crystal & system & theory & remark & result \\
\hline
amorphous mixed oxide of indium, gallium and zinc in the atomic proportions 2:1:3 & Zn atom (bonded to 4 O; 3.29 Å from the defect) at interstitial H (charge -1; as a hydroxyl; nearest metals Zn at 2.4 Å, Ga at 2.5 Å, Ga at 2.5 Å, Ga at 2.6 Å and Zn at 3.3 Å) & r²SCAN & such values missed their lab check; a learned potential made the glass; metals trap two of the electrons, and in HSE06 such forms are almost never as stable as charge +1; includes a lasting rearrangement of the glass & C_Q(⁶⁷Zn) 21.4 MHz; asymmetry parameter of the nuclear quadrupole interaction 0.74 \\
indium zinc oxide (amorphous, 1 In per 3 Zn) & Zn atom (bonded to 4 O at 1.95 to 2.00 Å) (the higher in coupling of 2 such), undefected host, quenched structure no. 7 & r2SCAN with semicore states & such values missed their lab check; a learned potential made the glass & C_Q(⁶⁷Zn) 17.4 MHz \\
amorphous mixed oxide of indium, gallium and zinc in the atomic proportions 1:1:2 & Zn atom (bonded to 4 O; 3.96 Å from the defect) at an O vacancy (charge 0; the missing O was bonded to 1 Ga and 3 Zn; nearest metals Ga at 1.4 Å, Zn at 1.7 Å, Zn at 1.7 Å, Zn at 2.3 Å and Zn at 3.3 Å) & HSE06 on r2SCAN geometries & such values missed their lab check; a learned potential made the glass & C_Q(⁶⁷Zn) -21.9 MHz \\
amorphous In-Zn oxide (In:Zn = 1:1) & Zn atom (bonded to 4 O; to 5 O without the defect; 3.10 Å from the defect) at interstitial H (charge -1; as a hydroxyl; nearest metals Zn at 2.3 Å, In at 2.5 Å, Zn at 2.5 Å, Zn at 2.7 Å and In at 3.0 Å) & LAK on r2SCAN geometries & such values missed their lab check; a learned potential made the glass; it may ionize in a larger cell; metals trap two of the electrons, and in HSE06 such forms are almost never as stable as charge +1; includes a lasting rearrangement of the glass & C_Q(⁶⁷Zn) 29.0 MHz \\
gallium zinc oxide (amorphous, 2 Ga per 1 Zn) & Zn atom (bonded to 4 O; 3.91 Å from the defect) at an O vacancy (charge 0; the missing O was bonded to 2 Ga and 1 Zn; nearest metals Zn at 1.6 Å, Ga at 1.7 Å, Ga at 2.4 Å, Ga at 3.1 Å and Ga at 3.2 Å) & LAK on r2SCAN geometries & such values missed their lab check; a learned potential made the glass & C_Q(⁶⁷Zn) -24.1 MHz \\
amorphous mixed oxide of indium, gallium and zinc in the atomic proportions 1:3:6 & Zn atom (bonded to 4 O at 1.92 to 2.11 Å) (the higher in coupling of 2 such), undefected host, quenched structure no. 7 & r2SCAN with semicore states & such values missed their lab check; a learned potential made the glass & C_Q(⁶⁷Zn) 29.7 MHz \\
amorphous mixed oxide of indium, gallium and zinc in the atomic proportions 2:3:1 & Zn atom (bonded to 5 O at 2.02 to 2.17 Å), undefected host, quenched structure no. 5 & LAK on r2SCAN geometries & such values missed their lab check; a learned potential made the glass & C_Q(⁶⁷Zn) -9.1 MHz \\
gallium zinc oxide (amorphous, 1 Ga per 2 Zn) & Zn atom (bonded to 4 O; 3.24 Å from the defect) at an O vacancy (charge +2; the missing O was bonded to 1 Ga and 2 Zn; nearest metals Zn at 1.7 Å, Ga at 2.6 Å, Zn at 3.1 Å, Zn at 3.2 Å and Ga at 3.3 Å) & HSE06 on r2SCAN geometries & such values missed their lab check; a learned potential made the glass & C_Q(⁶⁷Zn) 24.3 MHz \\
amorphous In-Ga-Zn oxide (In:Ga:Zn = 4:1:1) & Zn atom (bonded to 4 O; 3.98 Å from the defect) at an O vacancy with one H 2.9 Å away (charge -1; as H on metal; the missing O was bonded to 3 In and 1 Zn; the metals nearest to the vacant site are In at 1.9 Å, In at 2.1 Å, Zn at 2.2 Å, In at 2.2 Å and In at 3.6 Å) & HSE06 on r2SCAN geometries & such values missed their lab check; a learned potential made the glass; it may ionize in a larger cell; metals trap two of the electrons, and in HSE06 such forms are almost never as stable as charge +1 & C_Q(⁶⁷Zn) -16.2 MHz \\
gallium zinc oxide (amorphous, 1 Ga per 5 Zn) & Zn atom (bonded to 4 O; 2.64 Å from the defect) at an O vacancy (charge +2; the missing O was bonded to 4 Zn; nearest metals Zn at 2.0 Å, Zn at 2.2 Å, Zn at 2.6 Å, Zn at 2.9 Å and Zn at 3.3 Å) & r²SCAN & such values missed their lab check; a learned potential made the glass; the sign means little, as η is near 1 & C_Q(⁶⁷Zn) 11.1 MHz; asymmetry parameter of the nuclear quadrupole interaction 0.98 \\
indium zinc oxide (amorphous, 2 In per 1 Zn) & Zn atom (bonded to 4 O at 1.93 to 1.99 Å), undefected host, quenched structure no. 8 & r2SCAN with semicore states & such values missed their lab check; a learned potential made the glass & C_Q(⁶⁷Zn) -16.2 MHz \\
amorphous mixed oxide of indium, gallium and zinc in the atomic proportions 1:2:1 & Zn atom (bonded to 5 O; 3.37 Å from the defect) at interstitial H (charge -1; as H on metal; nearest metals Ga at 1.6 Å, Zn at 2.2 Å, Zn at 2.6 Å, Ga at 3.1 Å and Ga at 3.2 Å) & LAK on r2SCAN geometries & such values missed their lab check; a learned potential made the glass; usually not the lowest form at this charge; includes a lasting rearrangement of the glass & C_Q(⁶⁷Zn) 24.4 MHz \\